Computed values

Mg2Rh3Al2 intermetallic (space group I4/mmm, no. 139)
functional: phonons alone in r²SCAN, at 300 K
mean free path of electrons at 300 K in r2SCAN: 74.0 nm

strontium fluoride (SrF) (space group P4/nmm, no. 129)
functional: phonons alone in r²SCAN, at 300 K
mean free path of electrons at 300 K in r2SCAN: 38.0 nm

RbCu4PoS2 (space group P4/mmm, no. 123)
functional: phonons alone in r²SCAN, at 300 K
mean free path of electrons at 300 K in r2SCAN: 7.4 nm

cesium copper silicide (CsCu2Si) (space group R-3m, no. 166)
functional: phonons alone in r²SCAN, at 300 K
mean free path of electrons at 300 K in r2SCAN: 6.3 nm